An O atom (bonded to 3 Si at 1.77 to 1.88 Å; 2.2 Å from the defect's centre; 2.6 Å into the amorphous SiO2 from the interface) at an O vacancy (charge +2; 4.6 Å into the amorphous SiO2 from the interface) in a stack of amorphous SiO2 with a monoclinic HfO2(001) overlayer was studied in PBEsol ΔSCF on HSE06 geometries (remark: atoms' shifts narrowly missed their lab check; one small model of the interface; includes this model's interface dipole), where its core-level O 1s binding-energy shift (relative to the mean line inside the monoclinic HfO2 without the defect) equals 4.30 eV, its initial-state part of the O 1s shift (relative to the mean line inside the monoclinic HfO2 without the defect) equals 3.33 eV and its final-state (screening) part of the O 1s shift (relative to the mean line inside the monoclinic HfO2 without the defect) equals 0.97 eV.
Bi on As's site in zinc-blende InAs [F-43m] (neutral, 1e20 defects/cm³) was studied in HSE06 (partly with r2SCAN force constants) + T-matrix and Boltzmann transport (remark: the same calculation in r2SCAN missed its lab check), where its mean phonon-defect scattering rate from the mass change alone (0.5 THz) equals 0.085 ns⁻¹, its mean phonon-defect scattering rate from the mass change alone (1 THz) equals 3.3 ns⁻¹, its mean phonon-defect scattering rate from the mass change alone (1.5 THz) equals 33 ns⁻¹ and its mean phonon-defect scattering rate from the mass change alone (2 THz) equals 10 ns⁻¹.
perovskite BaTiO3 with 3 Nd for Ba and 3 Al for Ti in 8 formula units (one quasi-random cell, stress-free, space group P1, pseudocubic axes a ≤ b ≤ c) was studied in DFT (PBEsol) (remark: not checked against measurements; includes local shifts around the defects), where its mean polar displacement of Ti along a equals 0.025 Å, its mean polar displacement of Ti along b equals 0.006 Å and its mean polar displacement of Ti along c equals 0.044 Å.
Within ωB97M-V//ωB97X-D3(BJ), the gas-phase dissociative ionization e⁻ + SeH(NHtBu) → SeH + NHtBu⁺ (rearranged) + 2 e⁻ (remark: not checked against measurements) is found to have a thermochemical threshold energy at 0 K of 7.12 eV.
Within r2SCAN+rVV10//rev-vdW-DF2, the reaction RuCp2* → Ru(cyclo[CCHCHCHCH])(Cp)* + H* on Ru(10-15) precovered with 11.8 H per nm² (slab cell with a surface area of 1.69 nm²) (remark: the same calculation in rev-vdW-DF2 missed its lab check on clean surfaces' barriers) is found to have an energy of the transition state relative to the gas-phase reactant of -2.09 eV.
Within r2SCAN meta-GGA, N diffusion along the Σ7 (321)[-111] symmetric tilt grain boundary in bcc Ta (remark: this method missed its lab check) is found to have a segregation energy from its most stable site in bulk Ta (negative if bound) of -0.31 eV.
The recoil ejection of C from the surface of bare 4H-SiC(11-20) (C atom 1.56 Å below the topmost atom, with 4 C-Si bonds to the surface, recoil along the outward surface normal, 1.07 nm² cell, 0 K) was studied in r2SCAN meta-GGA (remark: on a coarse k-mesh that may miss the band edges), where its calculated band gap of the slab (before the kick) equals 1.39 eV.
Within PBEsol on r2SCAN geometries, the recoil ejection of Hf from the surface of uncovered amorphous HfO2 surface (Hf atom 1.85 Å below the topmost atom, with 5 Hf-O bonds to the surface, recoil along the outward surface normal, 1.19 nm² cell, 0 K) (remark: not checked against measurements; a learned potential made the glass) is found to have a frozen-atom removal energy (to take neutral Hf far away with every atom frozen) of 23.52 eV.
Ge diffusion within the Σ5 symmetric tilt grain boundary with (210) boundary plane and [001] tilt axis in fcc Ir was studied in r2SCAN meta-GGA (remark: this method missed its lab check), where its segregation energy from its most stable site in bulk Ir (negative if bound) equals -1.25 eV.
An O atom (bonded to 2 In and 2 Zn; 3.13 Å from the defect) at an O vacancy (charge +2; the missing O was bonded to 1 Ga and 3 Zn; nearest metals Zn at 2.2 Å, Zn at 2.3 Å, Zn at 2.3 Å, Ga at 2.7 Å and Zn at 3.2 Å) in amorphous 1:1:2 indium-gallium-zinc oxide was studied in HSE06 on r2SCAN geometries (remark: such values missed their lab check; a learned potential made the glass), where its quadrupole coupling C_Q of ¹⁷O equals 2.21 MHz.
Within LDA on r2SCAN+rVV10 geometries, a free-standing (010) film of 6 cation layers cut from non-polar orthorhombic (Pbcn) ZrO2 (indexed on a 5.0 × 5.6 × 5.2 Å cell, bare) (remark: not checked against measurements; the Pbcn crystal isn't quite a minimum; it may have no barrier to the lower form; only metastable) is found to have a surface energy (mean of both faces) of 2.64 J/m2 and an energy relative to the bulk monoclinic (P21/c) phase of 914.2 meV per cation.
the silicon nitride wet-etch step in which H2O cleaves the Si-N bond of the model cluster Si(NH2)2(OH)-NHSiH3 in aqueous solution (associative reaction in pure water with 2 more waters included explicitly) was studied in DLPNO-CCSD(T)/CBS//B3LYP-D4 plus ωB97M-V/SMD solvation (remark: this method missed its lab check; in ωB97M-V/SMD it lies below a neighboring minimum, so is no barrier from that side), where its Gibbs energy of the third transition state relative to the separated reactants (H transfer, 25 °C) equals 42.8 kJ/mol.
Within LC-ωPBE-D3(BJ)/SMD//B3LYP-D4, the aqueous reaction in which F⁻ breaks the Ge-Ge bond of the Ge model cluster Ge(GeH3)(OH)F-GeH3 (associative alternative to the lowest reaction path identified, at 1 M etchant with 3 more explicit waters) (remark: this method missed its lab check; rough, as a constrained structure stands in for a saddle; ωB97M-V's barriers for Ge and SiGe are far above those from measured etch rates) is found to have a Gibbs energy barrier at 25 °C (largest rise from the reactants or any minimum reached first) of 137.7 kJ/mol.
thermal atomic layer deposition of MoSi2 on the Si-terminated (10-11) surface of hexagonal MoSi2 using sequential MoF5, Si2Cl6 and H2 pulses (doses: 10 Pa for 2 s then 100 Pa for 10 s then 100 Pa for 10 s, with 5 s purges) was studied in a mean-field microkinetic model on r2SCAN+rVV10//rev-vdW-DF2 (worse than guessing on published processes) (remark: this model missed its lab check; saturation is unsure, as dense layers rebuild the surface; no growth of MoSi2; that may be false, as this functional puts deposition too far uphill), where its net Mo growth per cycle (100 °C) equals 0.00 atoms/nm², its net Si growth per cycle (100 °C) equals 0.00 atoms/nm², its net Mo growth per cycle (200 °C) equals 0.00 atoms/nm², its net Si growth per cycle (200 °C) equals 0.00 atoms/nm², its net Mo growth per cycle (300 °C) equals 0.00 atoms/nm² and its net Si growth per cycle (300 °C) equals 0.00 atoms/nm².
Within HISS, a Si dangling bond (backed by two Si and one Ge, a model of the Pb1 centre) near the interface of SiO2 on strained Si0.75Ge0.25(001), lattice-matched in-plane to Si (1.0 Å into the Si0.75Ge0.25 from interface 1, total charge 0, reaction: Si-Cl + H2O → Si-OH + HCl) (remark: one path at one site in one model; not checked against measurements) is found to have an energy of the initial state relative to the neutral passivated site alone and H2O in the gas of -0.17 eV, an energy of the transition state relative to the neutral passivated site alone and H2O in the gas of 1.13 eV and an energy of the final state relative to the neutral passivated site alone and H2O in the gas of 0.37 eV.
Within r2SCAN+rVV10, polar orthorhombic (Pca21) Hf0.5Zr0.5O2 ((011) film at +3% biaxial strain, one quasi-random Hf16Zr16O64 cell) is found to have a mean polar displacement of the anions from their fluorite sites of 0.251 Å.
An O atom (bonded to 1 Ga and 2 Zn; 3.53 Å from the defect) at interstitial H (charge +1; as a hydroxyl; nearest metals Ga at 2.3 Å, Ga at 2.6 Å, In at 2.7 Å, Ga at 2.8 Å and In at 3.0 Å) in amorphous 1:2:1 indium-gallium-zinc oxide was studied in LAK on r2SCAN geometries (remark: such values missed their lab check; a learned potential made the glass), where its quadrupole coupling C_Q of ¹⁷O equals 4.71 MHz.
Hf at the Σ7 (321)[-111] STGB of bcc Mo (Mo substitutional site, 2.0 Å off the boundary plane, 1 solute/0.93 nm²) was studied in r2SCAN meta-GGA (remark: this method missed its lab check), where its segregation energy from a substitutional site in bulk Mo (negative if bound) equals 0.11 eV.
Within LAK ΔSCF on r2SCAN geometries, a Ga atom (with a share of the trapped electrons; neighbours O at 1.86, 1.89 and 1.92 Å; nearest metal In at 2.62 Å; 2.09 Å from the defect) at an O vacancy holding one H (charge -1; as H on metal; the missing O was bonded to 2 In, 1 Ga and 1 Zn; nearest metals Ga at 2.1 Å, In at 2.1 Å, Zn at 2.5 Å, In at 2.5 Å and In at 3.6 Å) in amorphous In-Ga-Zn oxide (In:Ga:Zn = 3:2:1) (remark: not checked against measurements; a learned potential made the glass; metals trap two of the electrons, and in HSE06 such forms are almost never as stable as charge +1; includes a lasting rearrangement of the glass; without the cell's charged background, about 0.2 eV higher per unit of positive charge) is found to have a core-level Ga 2p binding-energy shift (relative to its element's mean in the defect-free film) of -0.26 eV.
Within r2SCAN meta-GGA, As on Ge's site next to C on Ge's site in diamond-cubic Ge [Fd-3m] (net spin 0 μB at charge +1 and 1 μB at charge 0) (remark: the pair isn't bound at some charges; this method missed its lab check) is found to have a transition level above valence band (+1/0) of 0.14 eV and a transition level below conduction band (+1/0) of 0.31 eV.
Within PBEsol at r2SCAN's lattice, the C–C complex (C_P–C_P) in zinc blende InP (charge +2, Cs symmetry, local vibrational mode: the highest of 5, mainly a stretch of C-C) is found to have a harmonic wavenumber (64-site cell, one k-point) of 1824 cm-1.
The C–vacancy complex (C_Al–V_O) in α-Al2O3 [R-3c] (overall spin moment 0 μB when the defect charge is +3, 1 μB when it is +2, metastable arrangement when it is +3) was studied in DD-r2SCAN (remark: one charge is never the lowest (negative U); such values missed their lab check), where its relaxation energy (charge +3, from the geometry of charge +2) equals 2.56 eV, its Huang Rhys factor (charge +3, from the geometry of charge +2) equals 33, its effective phonon energy (charge +3, along the +3/+2 configuration coordinate) equals 73 meV, its relaxation energy (charge +2, from the geometry of charge +3) equals 2.55 eV, its Huang Rhys factor (charge +2, from the geometry of charge +3) equals 31 and its effective phonon energy (charge +2, along the +3/+2 configuration coordinate) equals 80 meV.
the Si(NH2)2(NHSiH3)2 + H2O2 reaction yielding SiH3(NH2) + Si(NH2)2(OOH)(NHSiH3) in water (1 M undissociated species in pure water, implicit solvent only) was studied in ωB97M-V/C-PCM//B3LYP-D4 (remark: checked against only a few measurements), where its Gibbs energy of reaction at 25 °C equals -28.7 kJ/mol.
Within DFT (PBEsol), the band of the bend of OH bonded to Ga and In (the highest in wavenumber of 3 such; one mode per cell) at the reacting site after the step O-H* + O-AlCl2* → (O)2AlCl* + HCl (earlier: AlCl3 monomer binds at O-H and loses Cl as HCl) on amorphous InGaZnO4 with a surface OH density of 6.9 nm⁻² (1.2 nm² per periodic cell) (remark: not checked against measurements; one small patch, and a learned potential made the glass; other bonds also changed, which the equation doesn't show; the product may have lower forms; rough, from few k-points) is found to have an infrared intensity (per cell, summed over both in-plane directions) of 160 km/mol.
V-substituted SiGe (F-43m, 3.12% V occupancy on the Ge site, 7.3×10²⁰ cm⁻³) (chemically ordered alloy, periodic neutral impurities, r2SCAN lattice of the undoped host, spin-orbit coupling neglected) was studied in r2SCAN meta-GGA (remark: not checked against measurements), where its shift on doping of the lowest level into which the conduction band edge splits (majority spin) equals 0.042 eV, its spectral weight of the lowest level into which the conduction band edge splits (majority spin) equals 56 %, its shift on doping of the second-lowest level into which the conduction band edge splits (majority spin) equals 0.258 eV, its spectral weight of the second-lowest level into which the conduction band edge splits (majority spin) equals 23 %, its shift on doping of the third-lowest level into which the conduction band edge splits (majority spin) equals 0.402 eV and its spectral weight of the third-lowest level into which the conduction band edge splits (majority spin) equals 10 %.
Ca,W-codoped polar orthorhombic HfO2 (Pca2₁) with 3.12% Ca and 3.12% W on the cation sites (zero stress, single Hf30CaWO64 SQS, homogeneous polarization switching via the tetragonal phase) was studied in DFT (PBEsol) (remark: not checked against measurements; probably an upper bound), where its switching barrier equals 64.0 meV per formula unit.
Interstitial Ar (Ar_i) in monoclinic As2Se3 was studied in HSE06 hybrid DFT (remark: the guest may have taken a host atom's site), where its distance from the Ar atom to its nearest neighbour, Se (charge +2) equals 3.28 Å.
Within HISS, the N-for-O substitution in amorphous Ga-Zn oxide with 2 Ga to every 1 Zn (remark: a learned potential made the glass; not checked against measurements, and a related check on crystals missed) is found to have a standard deviation over sites of the reaction energy of filling the O vacancy (from ½N2, charge 0 when empty and -1 when filled, Fermi level at the conduction band minimum) of 0.58 eV and a standard deviation over sites of the reaction energy of filling the O vacancy (from ½N2, charge +2 when empty and -1 when filled, Fermi level at the conduction band minimum) of 0.85 eV.
A C atom (in C2H5; bonded to 3 H and C) of reacted AlEt3 (split into C4H10AlF (with F from the slab, on F) and C2H5 (on Si)) on β-Si3N4(0001) with 6.0 F and 6.0 NH per nm² (coverage 0.67 per nm²) was studied in PBEsol ΔSCF on r2SCAN+rVV10 geometries (remark: not checked against measurements; other products may be lower), where its core-level C 1s binding-energy shift (relative to C bonded to 3 H and C in gaseous AlEt3) equals -0.16 eV.
The etch step *Ga + *OH + HF(g) → *Ga-F + H2O(g) (HF turning OH into H2O; once the site has reacted with 1 HF) on uncovered (010) surface of beta-phase Ga2O3 (A_cell = 1.37 nm²) was studied in r2SCAN+rVV10 (remark: not checked against measurements; the surface is metastable, as it has a lower form), where its activation barrier (from the adsorbed state) equals 0.02 eV, its transition-state energy (relative to the separated reactants) equals -0.41 eV and its reverse barrier (from the adsorbed products) equals 0.95 eV.
A Fe-on-Pb substitution (Fe_Pb) in Pb2ZrTiO6 [R3m] (site 3a, first coordination shell 9 × O, average site–O distance 2.77 Å) was studied in r2SCAN meta-GGA, where its distance from the Fe atom to its nearest neighbour, O (charge 0) equals 1.99 Å, its displacement of the Fe atom from the lattice site (charge 0) equals 1.27 Å, its distance from the Fe atom to its nearest neighbour, O (charge -1) equals 2.04 Å, its displacement of the Fe atom from the lattice site (charge -1) equals 1.39 Å, its distance from the Fe atom to its nearest neighbour, O (charge -2) equals 2.02 Å and its displacement of the Fe atom from the lattice site (charge -2) equals 1.50 Å.
Within r2SCAN with semicore states, an In atom (bonded to 6 O at 2.16 to 2.31 Å) in amorphous In-Zn oxide (In:Zn = 1:5) (defect-free, quenched sample 3) (remark: such values missed their lab check, which had only other elements; a learned potential made the glass) is found to have a quadrupole coupling C_Q of ¹¹⁵In of 187 MHz.